Computed values

Compound; Case; Theory; Remark; log10 of the uptake rate on Ru(0001) over that on chlorinated Si₃N₄ at 150 °C; log10 of the uptake rate on Ru(0001) over that on chlorinated Si₃N₄ at 250 °C; log10 of the uptake rate on Ru(0001) over that on chlorinated Si₃N₄ at 350 °C
bare Ru(0001) versus β-Si3N4(0001) with 6.0 Cl and 6.0 NH per nm²; initial uptake of bis(cyclopentadienyl)ruthenium with no inhibitor, 10 Pa precursor partial pressure; transition-state theory on r²SCAN+rVV10 (no better than guessing on published processes); "this method missed its lab check on sticking probabilities; first steps on ideal surfaces, not a film's selectivity; this approach missed its lab check on selectivity; uptake on Ru(0001) may be too high; uptake on chlorinated Si3N4 may be too high"; 55.8; 45.9; 39.0